First-principles data

compound, symmetry, method, calculated E_g^dir [eV], density ρ [g cm⁻³]
KPd2S3, R-3m, HSE06, 1.87, 4.17